Calculated properties

Crystal; System; Theory; Remark; C_Q (e²qQ/h) of ¹⁷O [MHz]; Asymmetry parameter of the nuclear quadrupole interaction
amorphous InGaZnO₄; "O atom (bonded to 2 Ga and 1 Zn; 2.96 Å from the defect) at an O vacancy (charge 0; the missing O was bonded to 1 In, 1 Ga and 1 Zn; nearest metals In at 1.6 Å, Ga at 1.7 Å, Zn at 2.2 Å, Zn at 3.0 Å and Ga at 3.6 Å)"; r2SCAN; "such values missed their lab check; a learned potential made the glass"; 4.58; 0.50